First-principles data

PW91 gives a (001)-oriented surface of PdNiGe (space group P4/nmm) (thickness t = 18.6 Å) a density of states within about 0.2 eV of the Fermi level of 0.172 states/eV per atom.